First-principles data

## Au2 Ba1 O4 (I4_1/a, tetragonal)
HSE06 with spin-orbit coupling where it matters, at 300 K results
m*_DOS,e (HSE06): 6.97 mₑ

## Ca3 Cd1 O4 (Cmmm, orthorhombic)
HSE06 with spin-orbit coupling where it matters, at 300 K results
m*_DOS,e (HSE06): 0.36 mₑ